r2SCAN gives DyFe2Si2 [I4/mmm] an optical absorption per unit volume of a small spherical particle in water between 400 and 700 nm of 17 μm²/μm³ and an optical absorption per unit volume of a small spherical particle in water between 700 and 1350 nm of 6.8 μm²/μm³. r2SCAN predicts that Ti6MoRu5 [Immm] has an optical absorption per unit volume of a small spherical particle in water between 400 and 700 nm of 7.5 μm²/μm³ and an optical absorption per unit volume of a small spherical particle in water between 700 and 1350 nm of 4.0 μm²/μm³. r2SCAN predicts that Sr2Ni4BiSb3 [P-4m2] has an optical absorption per unit volume of a small spherical particle in water between 400 and 700 nm of 22 μm²/μm³ and an optical absorption per unit volume of a small spherical particle in water between 700 and 1350 nm of 8.8 μm²/μm³. r2SCAN predicts that La2Au4ZnBi [P-3m1] has an optical absorption per unit volume of a small spherical particle in water between 400 and 700 nm of 18 μm²/μm³ and an optical absorption per unit volume of a small spherical particle in water between 700 and 1350 nm of 6.3 μm²/μm³. r2SCAN gives Ti6O [Cmmm] an optical absorption per unit volume of a small spherical particle in water between 400 and 700 nm of 12 μm²/μm³ and an optical absorption per unit volume of a small spherical particle in water between 700 and 1350 nm of 4.0 μm²/μm³. r2SCAN gives YPtGe [Pnma] an optical absorption per unit volume of a small spherical particle in water between 400 and 700 nm of 16 μm²/μm³ and an optical absorption per unit volume of a small spherical particle in water between 700 and 1350 nm of 7.9 μm²/μm³. r2SCAN gives La2Sc2Si2O [I4/mmm] an optical absorption per unit volume of a small spherical particle in water between 400 and 700 nm of 16 μm²/μm³ and an optical absorption per unit volume of a small spherical particle in water between 700 and 1350 nm of 5.7 μm²/μm³. r2SCAN predicts that W2Co3P [P63/mmc] has an optical absorption per unit volume of a small spherical particle in water between 400 and 700 nm of 10 μm²/μm³ and an optical absorption per unit volume of a small spherical particle in water between 700 and 1350 nm of 3.2 μm²/μm³. r2SCAN gives Y2Cu3ZnAl4 [P-4m2] an optical absorption per unit volume of a small spherical particle in water between 400 and 700 nm of 21 μm²/μm³ and an optical absorption per unit volume of a small spherical particle in water between 700 and 1350 nm of 5.3 μm²/μm³. r2SCAN gives MgAg3Sn2 [Cmcm] an optical absorption per unit volume of a small spherical particle in water between 400 and 700 nm of 12 μm²/μm³ and an optical absorption per unit volume of a small spherical particle in water between 700 and 1350 nm of 2.7 μm²/μm³. r2SCAN gives HfRhIn5 [P4/mmm] an optical absorption per unit volume of a small spherical particle in water between 400 and 700 nm of 13 μm²/μm³ and an optical absorption per unit volume of a small spherical particle in water between 700 and 1350 nm of 5.5 μm²/μm³. r2SCAN predicts that AgNi2Se3 [P-3m1] has an optical absorption per unit volume of a small spherical particle in water between 400 and 700 nm of 18 μm²/μm³ and an optical absorption per unit volume of a small spherical particle in water between 700 and 1350 nm of 3.9 μm²/μm³. r2SCAN gives ScNiRuGa [F-43m] an optical absorption per unit volume of a small spherical particle in water between 400 and 700 nm of 13 μm²/μm³ and an optical absorption per unit volume of a small spherical particle in water between 700 and 1350 nm of 5.9 μm²/μm³. r2SCAN predicts that HfPd5Sn [P4/mmm] has an optical absorption per unit volume of a small spherical particle in water between 400 and 700 nm of 11 μm²/μm³ and an optical absorption per unit volume of a small spherical particle in water between 700 and 1350 nm of 2.5 μm²/μm³. r2SCAN+rVV10 gives La4As3Te [Pmmm] an optical absorption per unit volume of a small spherical particle in water between 400 and 700 nm of 9.7 μm²/μm³ and an optical absorption per unit volume of a small spherical particle in water between 700 and 1350 nm of 4.6 μm²/μm³. r2SCAN predicts that HfPt5Ge [P4/mmm] has an optical absorption per unit volume of a small spherical particle in water between 400 and 700 nm of 7.6 μm²/μm³ and an optical absorption per unit volume of a small spherical particle in water between 700 and 1350 nm of 2.0 μm²/μm³.